Calculated properties

When BiGeSbO6 (P312) is calculated with a calculation of effective masses (r2SCAN on HSE06's structure, without spin-orbit coupling), the hole effective mass in the lightest direction is 0.47 m_0, the effective hole mass m_h* along the direction of largest mass is 0.79 m_0, the VB1–VB2 splitting at the VBM is 1.49 eV, the minimum energy separation to the next conduction band for states near the CBM is 1.55 eV and the minimum VB1–VB2 splitting over states near the VBM is 1.28 eV.

When Cd₅Si₅Sb₂As₈ (I4̄) is calculated with DFT-r2SCAN, the hole effective mass in the lightest direction is 0.20 m_0, the effective hole mass m_h* along the direction of largest mass is 0.46 m_0, the hole density-of-states effective mass is 0.35 m_0, the VB1–VB2 splitting at the VBM is 0.22 eV, the minimum VB1–VB2 splitting over states near the VBM is 0.15 eV and the depth of the highest opposite-spin valence state below the valence band maximum is 0.00 eV.

When Cu₂ZrS₃ (Pmma) is calculated with DFT-r2SCAN, the hole effective mass in the lightest direction is 0.24 m_0, the effective hole mass m_h* along the direction of largest mass is 1.26 m_0, the hole density-of-states effective mass is 0.62 m_0, the VB1–VB2 splitting at the VBM is 0.17 eV, the minimum VB1–VB2 splitting over states near the VBM is 0.09 eV and the depth of the highest opposite-spin valence state below the valence band maximum is 0.00 eV.

When LiMgAs (Pnma) is calculated with a calculation of effective masses (r2SCAN on HSE06+D3's structure, without spin-orbit coupling), the hole effective mass in the lightest direction is 0.16 m_0, the effective hole mass m_h* along the direction of largest mass is 3.13 m_0, the VB1–VB2 splitting at the VBM is 0.31 eV, the minimum energy separation to the next conduction band for states near the CBM is 0.61 eV, the minimum VB1–VB2 splitting over states near the VBM is 0.10 eV and the r2SCAN mean effective mass m* of the heavier carrier type is 0.37 m_0.

When In₂AlAsSe₃ (P3m1) is calculated with a calculation of effective masses (r2SCAN on HSE06+D3's structure, without spin-orbit coupling), the hole effective mass in the lightest direction is 0.61 m_0, the VB1–VB2 splitting at the VBM is 0.00 eV, the minimum energy separation to the next conduction band for states near the CBM is 1.42 eV and the minimum VB1–VB2 splitting over states near the VBM is 0.00 eV.

When SrYInTe3 (C2/m) is calculated with a calculation of effective masses (r2SCAN on HSE06's structure, without spin-orbit coupling), the hole effective mass in the lightest direction is 0.13 m_0, the effective hole mass m_h* along the direction of largest mass is 4.61 m_0, the hole density-of-states effective mass is 2.74 m_0, the minimum same-k energy spacing between the topmost valence band and the next near the valence band maximum is 0.85 eV and the minimum VB1–VB2 splitting over states near the VBM is 0.52 eV.

We ran a calculation of effective masses (r2SCAN on HSE06+D3's structure, without spin-orbit coupling) on TlInS2 (I4/mcm) and found that its hole effective mass in the lightest direction is 0.39 m_0, its effective hole mass m_h* along the direction of largest mass is 1.65 m_0, its VB1–VB2 splitting at the VBM is 1.33 eV, its minimum energy separation to the next conduction band for states near the CBM is 1.69 eV, its minimum VB1–VB2 splitting over states near the VBM is 1.24 eV and its r2SCAN mean effective mass m* of the heavier carrier type is 0.53 m_0.

We ran a calculation of effective masses (r2SCAN on HSE06+D3's structure, without spin-orbit coupling) on InSeI (indium selenide iodide) (Pnnm) and found that its hole effective mass in the lightest direction is 0.34 m_0, its effective hole mass m_h* along the direction of largest mass is 10.98 m_0, its VB1–VB2 splitting at the VBM is 0.05 eV, its minimum energy separation to the next conduction band for states near the CBM is 0.63 eV and its minimum VB1–VB2 splitting over states near the VBM is 0.00 eV.

We ran a calculation of effective masses (r2SCAN on HSE06's structure, without spin-orbit coupling) on Mg₂ScSbO₆ (R3) and found that its hole effective mass in the lightest direction is 4.16 m_0, its effective hole mass m_h* along the direction of largest mass is 5.40 m_0, its VB1–VB2 splitting at the VBM is 0.11 eV, its minimum energy separation to the next conduction band for states near the CBM is 1.30 eV, its minimum VB1–VB2 splitting over states near the VBM is 0.01 eV and its energy separation between the CBM and the opposite-spin conduction band edge is 0.00 eV.

We ran a calculation of effective masses (r2SCAN on HSE06's structure, without spin-orbit coupling) on orthorhombic digallium triselenide and found that its hole effective mass in the lightest direction is 0.36 m_0, its effective hole mass m_h* along the direction of largest mass is 3.82 m_0, its VB1–VB2 splitting at the VBM is 1.91 eV, its minimum energy separation to the next conduction band for states near the CBM is 1.29 eV, its minimum VB1–VB2 splitting over states near the VBM is 1.11 eV and its r2SCAN mean effective mass m* of the heavier carrier type is 0.88 m_0.

We ran r2SCAN+rVV10 on WSeS (tungsten sulfide selenide) (P3̄m1) and found that its hole effective mass in the lightest direction is 0.67 m_0, its effective hole mass m_h* along the direction of largest mass is 1.57 m_0, its hole density-of-states effective mass is 0.84 m_0, its VB1–VB2 splitting at the VBM is 1.13 eV, its minimum VB1–VB2 splitting over states near the VBM is 0.54 eV and its depth of the highest opposite-spin valence state below the valence band maximum is 0.00 eV.

When tetragonal silver tantalate is calculated with a calculation of effective masses (r2SCAN on HSE06's structure, without spin-orbit coupling), the hole effective mass in the lightest direction is 1.10 m_0, the effective hole mass m_h* along the direction of largest mass is 1.68 m_0, the VB1–VB2 splitting at the VBM is 0.00 eV, the minimum energy separation to the next conduction band for states near the CBM is 0.00 eV and the minimum VB1–VB2 splitting over states near the VBM is 0.00 eV.

When Hf₅Se₂S₁₃ (P2₁/m) is calculated with a calculation of effective masses (r2SCAN on HSE06+D3's structure, without spin-orbit coupling), the hole effective mass in the lightest direction is 0.37 m_0, the effective hole mass m_h* along the direction of largest mass is 2.06 m_0, the VB1–VB2 splitting at the VBM is 0.21 eV and the minimum VB1–VB2 splitting over states near the VBM is 0.00 eV.

When CuAlSi2As4 (Pc) is calculated with a calculation of effective masses (r2SCAN on HSE06's structure, without spin-orbit coupling), the hole effective mass in the lightest direction is 0.53 m_0, the effective hole mass m_h* along the direction of largest mass is 1.00 m_0, the VB1–VB2 splitting at the VBM is 0.02 eV, the minimum energy separation to the next conduction band for states near the CBM is 0.20 eV, the minimum VB1–VB2 splitting over states near the VBM is 0.01 eV and the r2SCAN mean effective mass m* of the heavier carrier type is 0.68 m_0.

We ran DFT-r2SCAN on In₂SeS (R3m) and found that its hole effective mass in the lightest direction is 0.13 m_0, its effective hole mass m_h* along the direction of largest mass is 1.85 m_0, its VB1–VB2 splitting at the VBM is 0.97 eV, its minimum energy separation to the next conduction band for states near the CBM is 1.84 eV and its r2SCAN minimum direct VB1–VB2 splitting near the VBM is 0.87 eV.

When TlAgS (Pnma) is calculated with a calculation of effective masses (r2SCAN on HSE06+D3's structure, without spin-orbit coupling), the hole effective mass in the lightest direction is 0.57 m_0, the effective hole mass m_h* along the direction of largest mass is 1.01 m_0, the VB1–VB2 splitting at the VBM is 0.45 eV, the minimum energy separation to the next conduction band for states near the CBM is 0.24 eV, the minimum VB1–VB2 splitting over states near the VBM is 0.09 eV and the r2SCAN mean effective mass m* of the heavier carrier type is 0.68 m_0.

When PtS₂ (platinum(IV) sulfide) (P3̄m1) is calculated with a calculation of effective masses (r2SCAN on HSE06+D3's structure, without spin-orbit coupling), the hole effective mass in the lightest direction is 0.45 m_0, the effective hole mass m_h* along the direction of largest mass is 0.70 m_0, the VB1–VB2 splitting at the VBM is 1.61 eV, the minimum energy separation to the next conduction band for states near the CBM is 0.60 eV, the minimum VB1–VB2 splitting over states near the VBM is 1.48 eV and the r2SCAN mean effective mass m* of the heavier carrier type is 0.59 m_0.

When BiMg₂InO₆ (R3) is calculated with a calculation of effective masses (r2SCAN on HSE06's structure, without spin-orbit coupling), the hole effective mass in the lightest direction is 3.53 m_0, the effective hole mass m_h* along the direction of largest mass is 3.76 m_0, the VB1–VB2 splitting at the VBM is 0.20 eV, the minimum energy separation to the next conduction band for states near the CBM is 4.11 eV and the minimum VB1–VB2 splitting over states near the VBM is 0.00 eV.

We ran a calculation of effective masses (r2SCAN on HSE06's structure, without spin-orbit coupling) on NaLaO2 (I41/amd) and found that its hole effective mass in the lightest direction is 0.83 m_0, its effective hole mass m_h* along the direction of largest mass is 30.68 m_0, its VB1–VB2 splitting at the VBM is 0.00 eV, its minimum energy separation to the next conduction band for states near the CBM is 0.98 eV, its minimum VB1–VB2 splitting over states near the VBM is 0.00 eV and its energy separation between the CBM and the opposite-spin conduction band edge is 0.00 eV.

We ran a calculation of effective masses (r2SCAN on HSE06's structure, without spin-orbit coupling) on Ba₂SrTeO₆ (R3̄) and found that its hole effective mass in the lightest direction is 3.97 m_0, its effective hole mass m_h* along the direction of largest mass is 4.44 m_0, its VB1–VB2 splitting at the VBM is 0.64 eV, its minimum energy separation to the next conduction band for states near the CBM is 1.25 eV and its minimum VB1–VB2 splitting over states near the VBM is 0.07 eV.

When Mo₂BTeSe₄ (P3m1) is calculated with r2SCAN+D4, the hole effective mass in the lightest direction is 0.80 m_0, the VB1–VB2 splitting at the VBM is 0.13 eV and the average in-plane hole effective mass is 0.80 m_0.

We ran a calculation of effective masses (r2SCAN on HSE06's structure, without spin-orbit coupling) on Tl₃TaS₄ (I4̄3m) and found that its hole effective mass in the lightest direction is 1.302 m_0, its effective hole mass m_h* along the direction of largest mass is 1.302 m_0 and its VB1–VB2 splitting at the VBM is 0.32 eV.

We ran a calculation of effective masses (r2SCAN on HSE06's structure, without spin-orbit coupling) on BaBi₂MgO₆ (R3) and found that its hole effective mass in the lightest direction is 2.90 m_0, its effective hole mass m_h* along the direction of largest mass is 5.58 m_0, its VB1–VB2 splitting at the VBM is 0.81 eV, its smallest r2SCAN-calculated vertical energy difference between the electron band and the next band near the CB edge is 3.35 eV and its minimum VB1–VB2 splitting over states near the VBM is 0.55 eV.

When Cs2HgPdCl6 (I4/mmm) is calculated with a calculation of effective masses (r2SCAN on HSE06's structure, without spin-orbit coupling), the hole effective mass in the lightest direction is 1.23 m_0, the effective hole mass m_h* along the direction of largest mass is 4.17 m_0, the VB1–VB2 splitting at the VBM is 0.16 eV, the minimum energy separation to the next conduction band for states near the CBM is 1.51 eV, the minimum VB1–VB2 splitting over states near the VBM is 0.06 eV and the maximum electron or hole effective mass over all directions (r2SCAN) is 4.17 m_0.